Calculated properties

tetragonal Ac₂HfN₂O₂ [I4/mmm] by DFT-PBEsol → c33 298.6 GPa, c44 63.65 GPa, median optical transition energy 6.100 eV, ν_H 0.278, aggregate compressional wave velocity V_P 5.131 km/s, v_t (polycrystal) 2.845 km/s
IrAgNi2Al4 [I4mm] by PET-OMat-S (machine-learned potential) → E_form -0.52 eV atom⁻¹
monoclinic FePd₈Cu₂ [C2/m] by EAM (force field) → compression modulus 184 GPa
Be2Ge2PSbAs2 [P1], P1 order with 67% unlike pairs by MACE-MPA-0 (machine-learned potential) (remark: doubtful: a label or description may not fit the structure that was computed) → energy per atom referenced to the C2 atomic arrangement 0.000 meV per atom
C13H6F4O4S [P212121] by rVV10 → E_form -0.53 eV atom⁻¹
CaYLi2Pb2 [P-3m1] by PET-OMat-S (machine-learned potential) → average volume per atom 25.4 Å³/atom
orthorhombic NiRuCu₃ [Imm2] by SevenNet-l3i5 (machine-learned potential) → average volume per atom 12.2 Å³/atom
monoclinic sodium bismuth sulfide [Cm] by DFT-PBEsol → average electron effective mass 0.65 m_0
monoclinic AlGaO₃ [C2/c], (001) in-plane biaxial strain of +0.8% by PET-OMAD-S (machine-learned potential) → average volume per atom 10.0 Å³/atom
cubic Ta₃Os [Pm3̄n] by DFT-PBEsol → compression modulus 268 GPa
Sc2S2Se [Immm] by DFT-r2SCAN → average electron effective mass 0.49 m_0
monoclinic BaSBr [C2/m] by DFT-PBEsol → calculated bandgap energy 1.91 eV
rhombohedral Ga₃Al₂P₄As [R3m], (0001)-plane biaxial strain: +1.5%, cell clamped out of plane by TPSS → calculated bandgap energy 1.39 eV
TiNb3W3Al [R3], +1.5% uniaxial strain along [11-20], other dimensions held by DFT-PBEsol → average DOS within approximately ±0.2 eV of the Fermi level 0.645 states/eV per atom, strain-induced change in total energy 3.907 meV per atom, uniaxial stress σ (positive in tension) 5.016 GPa
monoclinic PtAuSe₂ [P2/m] by DFT-r2SCAN → average DOS within approximately ±0.2 eV of the Fermi level 0.242 states/eV per atom
trigonal Sr₂CuH₆ [P3̄m1] by mBEEF → E_form -0.27 eV atom⁻¹